Calculated properties

Compound	Space group	Theory	Result	experimental value
Cu1 Rb1 Te1	No. 194	PBEsol, fully quasi-harmonic	mean linear thermal expansion at 300 K in the full quasi-harmonic approximation by PBEsol 24.3 10⁻⁶/K	-
Ca3 Ga5 Pd2 Zn4	No. 71	DFT-PBEsol	mean linear thermal expansion at 300 K in the full quasi-harmonic approximation by PBEsol 23.3 10⁻⁶/K; share of the other modes' expansion at 300 K that stiffening modes cancel, by PBEsol 0.0 %; mismatch with 21 × 10⁻⁶/K of the mean linear thermal expansion at 300 K by PBEsol 1.3 10⁻⁶/K	-
Zn5Al	Cmmm	PBEsol, fully quasi-harmonic	mean linear thermal expansion at 300 K in the full quasi-harmonic approximation by PBEsol 35.8 10⁻⁶/K	-
Zr2Ga	I4/mcm	DFT-PBEsol	mean linear thermal expansion at 300 K in the full quasi-harmonic approximation by PBEsol 9.9 10⁻⁶/K; share of the other modes' expansion at 300 K that stiffening modes cancel, by PBEsol 0.0 %	-
Nb1 P1 Si1	No. 129	PBEsol, fully quasi-harmonic	mean linear thermal expansion at 300 K in the full quasi-harmonic approximation by PBEsol 6.7 10⁻⁶/K	-
Mg2Ir5ZnB2	P4/mbm	DFT-PBEsol	mean linear thermal expansion at 300 K in the full quasi-harmonic approximation by PBEsol 8.8 10⁻⁶/K; share of the other modes' expansion at 300 K that stiffening modes cancel, by PBEsol 0.0 %	-
Ac4Sn3	I-43d	DFT-PBEsol	mean linear thermal expansion at 300 K in the full quasi-harmonic approximation by PBEsol 11.6 10⁻⁶/K; share of the other modes' expansion at 300 K that stiffening modes cancel, by PBEsol 0.0 %	-
AlB2-type ZrB2	-	PBEsol, fully quasi-harmonic	mean linear thermal expansion at 300 K in the full quasi-harmonic approximation by PBEsol 4.9 10⁻⁶/K	linear thermal expansion coefficient = 6.8 10⁻⁶/K (hexagonal, 298 to 1273 K)
Ba2 Bi1 Hg1	No. 225	DFT-PBEsol	mean linear thermal expansion at 300 K in the full quasi-harmonic approximation by PBEsol 22.7 10⁻⁶/K; share of the other modes' expansion at 300 K that stiffening modes cancel, by PBEsol 5 %; adiabatic warming under pressure at 300 K by PBEsol 15.3 K/GPa	-
Li1 Rh2 Sb1	No. 225	DFT-PBEsol	mean linear thermal expansion at 300 K in the full quasi-harmonic approximation by PBEsol 10.9 10⁻⁶/K; share of the other modes' expansion at 300 K that stiffening modes cancel, by PBEsol 0.0 %	-
Ca5Pd6Ge6	Im-3m	DFT-PBEsol	mean linear thermal expansion at 300 K in the full quasi-harmonic approximation by PBEsol 14.5 10⁻⁶/K; share of the other modes' expansion at 300 K that stiffening modes cancel, by PBEsol 0.0 %	-
Sb3 Si1 Zr5	No. 193	DFT-PBEsol	mean linear thermal expansion at 300 K in the full quasi-harmonic approximation by PBEsol 9.5 10⁻⁶/K; share of the other modes' expansion at 300 K that stiffening modes cancel, by PBEsol 0.0 %	-
B4 C1 Zr3	No. 166	DFT-PBEsol	mean linear thermal expansion at 300 K in the full quasi-harmonic approximation by PBEsol 5.0 10⁻⁶/K; share of the other modes' expansion at 300 K that stiffening modes cancel, by PBEsol 0.0 %	-
rock-salt SrS	-	PBEsol, fully quasi-harmonic	mean linear thermal expansion at 300 K in the full quasi-harmonic approximation by PBEsol 14.3 10⁻⁶/K	linear thermal expansion coefficient = 14 10⁻⁶/K (rock salt, 298 K)
B2 Ru1 Y1	No. 62	DFT-PBEsol	mean linear thermal expansion at 300 K in the full quasi-harmonic approximation by PBEsol 7.3 10⁻⁶/K; share of the other modes' expansion at 300 K that stiffening modes cancel, by PBEsol 0.0 %	-
α-Ta2C	P-3m1	PBEsol, fully quasi-harmonic	mean linear thermal expansion at 300 K in the full quasi-harmonic approximation by PBEsol 4.3 10⁻⁶/K	linear thermal expansion coefficient = 7.8 10⁻⁶/K